| Compound | Symmetry | Theory | Remark | Energy of formation [eV/atom] |
|---|---|---|---|---|
| TaTiCSi | R3m | SCAN | doubtful: it includes the strain energy of another functional's geometry | -0.6 |